First-principles data

According to r2SCAN meta-GGA, the Mg2ZnSi2(001) surface [P2/c] (10.0 Å slab) has a surface energy per unit area of 0.76 J m⁻². According to DFT-LDA, the (100) surface of CoNi2Si6 [I4/mmm] (7.6 Å film) (remark: doubtful: it includes the strain energy of another functional's geometry) has a surface energy per unit area of 1.77 J m⁻². At the DFT (PBE) level, the tellurium(VI) oxide(100) surface [Pnma] (13.2 Å slab) shows a surface energy per unit area of 1.12 J m⁻². At the DFT (PBE) level, the rock-salt scandium mononitride(001) surface [Fm-3m] (4.5 Å slab) (remark: doubtful: it includes the strain energy of another functional's geometry) shows a surface energy per unit area of 1.23 J m⁻².